Computed values

compound & symmetry & system & method & remark & result \\
\hline
Ta$_2$Fe$_4$O$_9$ & Cc, No. 9 & - & r2SCAN+U & - & density 7.15 g/cm³; energy above competing phases 3 meV/atom \\
ZrGe$_2$O$_6$ & P4$_2$/mnm, No. 136 & - & r2SCAN+rVV10 & - & shear modulus 121 GPa; Young's modulus 311 GPa \\
W$_2$GaNaO$_8$ & P2/c, No. 13 & - & r2SCAN+U & - & bulk modulus 105 GPa \\
ordered CdTe$_{0.5}$Se$_{0.5}$ & P-4m2, No. 115 & - & r2SCAN+rVV10 & - & volume 31.4 Å³ per atom \\
Ag2HgSiSe4 & I-42m & - & r²SCAN & - & shear modulus 14 GPa; Young's modulus 38 GPa \\
Fe$_{17}$Tb$_2$C$_2$ & C2/m, No. 12 & - & r²SCAN & 4f moments left out & net magnetic moment 1.99 μB per atom \\
wurtz-stannite CdCu$_2$SiS$_4$ & - & - & HSE & - & lattice thermal conductivity along a at 300 K by the Boltzmann equation in HSE06 4.50 W/(m K); lattice thermal conductivity along b at 300 K by the Boltzmann equation in HSE06 3.38 W/(m K); lattice thermal conductivity along c at 300 K by the Boltzmann equation in HSE06 4.25 W/(m K); free path beyond which half of the heat is carried at 300 K by the Boltzmann equation in HSE06 165.3 nm; mean lattice thermal conductivity with one isotope of each element at 300 K by the Boltzmann equation in HSE06 4.07 W/(m K); share of the heat-carrying phonons' scattering that is by four-phonon collisions at 300 K by the Boltzmann equation in HSE06 14.8 % \\
ZnLaSbO & P4/nmm, No. 129 & - & r²SCAN & - & electronic permittivity by r2SCAN 10.33 \\
stannite ZnCu$_2$GeS$_4$ & - & - & AMSET without the carriers' screening of phonons (r2SCAN's bands fitted to HSE06's, with spin-orbit coupling) & - & mobility of electrons at 600 K by AMSET 127 cm²/(V s); peak power factor with electrons at 600 K by AMSET 10.3 μW/(cm K²); Seebeck coefficient with 10¹⁹ electrons per cm³ at 600 K by AMSET -236 μV/K; peak figure of merit with electrons at 600 K for an assumed lattice 0.39; mobility of electrons at 600 K by AMSET along the second-best axis 126 cm²/(V s); rate at which polar phonons scatter electrons in the pure crystal at 600 K 45.7 per ps \\
Ga2Al4O9 & P-3c1 & - & Boltzmann equation in the hybrid HSE06 & - & share of the lattice thermal conductivity that is tunnelling between modes at 300 K by the Boltzmann equation in HSE06 5.29 %; ratio of the best direction's lattice thermal conductivity to the worst's at 300 K by the Boltzmann equation in HSE06 1.20; lattice thermal conductivity in HSE06 at 300 K in the worst direction 14.3 W/(m K); mean width of the phonons, as a share of their frequency, at 300 K by the Boltzmann equation in HSE06 1.14 %; mean lattice thermal conductivity at 300 K by the Boltzmann equation in HSE06 15.26 W/(m K) \\
Sb$_3$Te$_2$ & P-3m1, No. 164 & - & vdW-DF3-opt2 & - & density 6.44 g/cm³; energy above competing phases 4 meV/atom; states at Fermi level 0.03 per eV per atom \\
AgIn2AsTe2 & No. 9 & - & r2SCAN+rVV10 & - & density 5.84 g/cm³; energy above competing phases 32 meV/atom; cohesive energy 3.06 eV/atom \\
CaK$_3$HP$_2$O$_8$ & C2/m, No. 12 & - & HSE06+D3 & - & formation energy -2.54 eV per atom \\
BaSrInSbO6 & F-43m & - & r2SCAN with the gap of HSE06, with independent particles & - & film's extinction coefficient k at 193 nm 0.21; film's refractive index n at 193 nm 2.23 \\
Rh$_2$NiMg$_3$ & Cmmm, No. 65 & (1 0 0)-oriented surface, non-spin-polarized & GGA-PBEsol & - & work function 4.16 eV \\
Tl2Nb3Cl9 & C2/m & - & HSE06, with r2SCAN's spin-orbit correction & - & theoretical band gap in the photodiode 1.47 eV \\
Mg3ScO4 & Cmmm & - & r²SCAN & - & volume 9.9 Å³ per atom \\
PbMnO$_4$B & Pnma, No. 62 & - & r²SCAN & - & density 6.44 g/cm³; energy above competing phases -24 meV/atom; cohesive energy 5.46 eV/atom \\
IrFe$_3$Nb$_2$ & P6$_3$/mmc, No. 194 & - & r²SCAN & - & density 10.57 g/cm³; energy above competing phases 54 meV/atom; cohesive energy 5.87 eV/atom; states at Fermi level 0.87 per eV per atom \\
TiMgLa$_2$O$_6$ & P2$_1$/c, No. 14 & - & r²SCAN & - & lattice thermal conductivity in its best direction at 300 K by the Boltzmann equation in r2SCAN 4.85 W/(m K) \\
ordered Ta$_{0.5}$Nb$_{0.5}$O$_2$ & C2/m, No. 12 & (0 0 1)-oriented surface & r²SCAN & - & surface energy 0.94 J/m² \\
Ta$_3$YO$_9$ & P2$_1$/m, No. 11 & - & r²SCAN & - & lattice thermal conductivity in its best direction at 300 K by the Boltzmann equation in r2SCAN 8.23 W/(m K) \\
Ru$_2$LaP$_2$ & I4/mmm, No. 139 & - & r²SCAN & - & net magnetic moment 0.00 μB per atom \\
AgIr$_2$ & P-3m1, No. 164 & - & Eliashberg theory (on r2SCAN's linear response, with PBEsol's spin-orbit correction) & - & Sommerfeld coefficient γ in r2SCAN, with any correction for spin-orbit coupling 7.73 mJ/(mol K²); superconducting temperature by anisotropic Eliashberg theory in r2SCAN, with any correction for spin-orbit coupling 0.2 K; electron-phonon coupling λ 0.36; superconducting temperature by isotropic Eliashberg theory 0.0 K; product of λ and the phonons' mean square energy in r2SCAN, with any correction for spin-orbit coupling 99 meV²; logarithmic mean energy of the phonons that couple in r2SCAN, with any correction for spin-orbit coupling 15.5 meV \\
SnAgLa$_3$Se$_7$ & P6$_3$, No. 173 & - & Boltzmann equation in r2SCAN+rVV10 & - & share of the lattice thermal conductivity that is tunnelling between modes at 300 K by the Boltzmann equation in r2SCAN 13.88 %; ratio of the best direction's lattice thermal conductivity to the worst's at 300 K by the Boltzmann equation in r2SCAN 1.44; lattice thermal conductivity in its worst direction at 300 K by the Boltzmann equation in r2SCAN 1.00 W/(m K); mean width of the phonons, as a share of their frequency, at 300 K by the Boltzmann equation in r2SCAN 1.78 %; mean lattice thermal conductivity at 300 K by the Boltzmann equation in r2SCAN 1.15 W/(m K) \\
InLa$_2$N & Cmcm, No. 63 & - & r²SCAN & - & net magnetic moment 0.00 μB per atom \\
In$_3$S$_4$ & R-3m, No. 166 & - & optB86b-vdW & - & density 5.01 g/cm³; energy above competing phases 15 meV/atom; states at Fermi level 0.15 per eV per atom \\
CuAu-type InAgS$_2$ & - & - & AMSET without the carriers' screening of phonons (r2SCAN's bands fitted to HSE06's, with spin-orbit coupling) & - & share of polar phonons in the pure crystal's scattering of electrons at 600 K 94 %; ratio of the best axis's peak power factor with electrons at 600 K by AMSET to the worst axis's at that doping 1.1; peak power factor with electrons at 600 K by AMSET along the best axis 4.6 μW/(cm K²); conductivity with 10¹⁹ electrons per cm³ at 600 K by AMSET 139 S/cm; mobility with 10¹⁹ electrons per cm³ at 600 K by AMSET 87 cm²/(V s) \\
BaMnPF & P4/nmm & - & r²SCAN & - & shear modulus 35 GPa; Young's modulus 88 GPa \\
GaZnAsS & R3m, No. 160 & - & r2SCAN+rVV10 & - & formation energy -0.67 eV per atom \\
Tl2CdGeTe4 & I-42m & - & HSE & - & theoretical band gap 0.98 eV \\
NbTiB$_4$ & Immm, No. 71 & spin-orbit: if heavy & r²SCAN & - & resistivity at 300 K of a square wire 8 nm wide in r2SCAN, with any correction for spin-orbit coupling 16.6 μΩ cm \\